Computed values

Formula  Symmetry  Case  Theory  Remark  Result
Ga2AlSb3  P3m1  -  HSE06@PBE  -  calculated smallest direct gap 1.064 eV
C7Ge  P-43m, #215  V_{C} (q = 0) (next to 3 C and 1 Ge), 64-atom simulation cell  mBJ  -  net spin moment of the cell 2 μB; largest spin moment on one atom 0.193 μB
SnGe  P21/m  neutral Ge vacancy (next to 1 Ge and 3 Sn), 24-atom cell  DFT-PBE  -  mean outward shift of the defect site's first shell of neighbours -0.366 Å; largest shift of a host atom 0.431 Å
TiSi3C4  P3m1  neutral C vacancy (site 3 of 4), 32-atom cell  DFT-PBEsol  doubtful  net spin moment of the cell 0.327 μB; largest spin moment on one atom 0.056 μB
ordered Na0.5Li0.5Cl  R-3m, #166  (11-20) surface, 7.5 Å thick  PBE+D3(BJ)  -  calculated smallest direct gap 4.754 eV
NaSbSe2  C2/m, #12  -  DFT (LDA)  -  volume 24 Å³ per atom
ISSb  Pnma, #62  Cl_{S}, substitution level 1/8  PBE+D3(BJ)  -  substitution energy 0.5 eV
ReS4W  Pm, #6  nanosheet, 2-layer-thick film  DFT-PBE  -  work function 4.3 eV
delta′-NNb  -  (10-10) surface, 7.7 Å thick  DFT-r2SCAN  -  surface energy 2.4 J/m²
ordered PbS0.5Se0.5  P4mm, #99  (110) surface, 15.3 Å thick  DFT-PBE  -  electron affinity 3.7 eV
GeMn3  Pm-3m, #221  Si_{Ge}, doped with 12.5% silicon  DFT-PBEsol  -  density of states within about 0.4 eV of the Fermi level 1.081 states/eV per atom; spin polarisation near the Fermi level 47.34 %; net spin moment of the cell 40.4 μB; largest spin moment on one atom 1.713 μB
ordered In0.25Al0.75As  I4/mmm, #139  Cd_{Al} (site 2 of 2), substitution level 1/12  PBE+D3(BJ)  -  density of states within about 0.4 eV of the Fermi level 0.421 states/eV per atom
SSeW  -  V_{S} (q = 0) in a sheet, 36-atom simulation cell  DFT-HSE06  doubtful  electron affinity 3.5 eV
ordered Hf0.5Zr0.5Si  Pmc21, #26  (010) surface, 15.9 Å thick  DFT-PBE  -  mean distance to the nearest neighbour 2.582 Å; distance between the film's outermost nuclei 14.80 Å; shortest distance between two atoms 2.426 Å
GeTeTh  I4/mmm, #139  (100) surface, 8.3 Å thick  r2SCAN+SOC  doubtful: it includes the strain energy of another functional's geometry  surface energy 1.0 J/m²
MgZn7O8  Pm  Cu substituting for Zn (site 7 of 7), 7.14% Cu  PBE+U  -  net spin moment of the cell 1 μB; largest spin moment on one atom 0.789 μB
Al4NiPt3  R3, #146  Zn_{Ni}, substitution level 1/4  DFT-PBEsol  -  density of states within about 0.4 eV of the Fermi level 0.150 states/eV per atom
Al2InP3  Imm2, #44  (100) surface, 7.9 Å thick  DFT-PBEsol  -  calculated band gap 1.4 eV
ordered Hf0.25Zr0.5Ti0.25O2  I-4, #82  -  DFT-PBEsol  doubtful: the cell and its end members may not have kept one structure  energy of mixing from HfZrO4 and ZrTiO4 in the I41/a structure 3.401 meV/atom
MnRhP4  P2/m  (110) surface, 4.8 Å film  DFT-PBE  -  work function 4.8 eV
BGaNSb  R3m, #160  -  DFT (LDA)  doubtful: it includes the strain energy of another functional's geometry  energy of formation -0.1 eV per atom
GaIn5Se6  Cm, #8  -  PBE+D3(BJ)  -  hole mass (harmonic mean over directions) 0.121 m_e
CuRbS3Th  Cmcm, #63  V_{Cu} (q = 0), 36 atoms per supercell, pure elements as reference  DFT-r2SCAN  -  defect formation energy 1.5 eV
CuNi  C2/m, #12  (110) surface, 7.1 Å thick  WC  -  net moment 0.2 μB per atom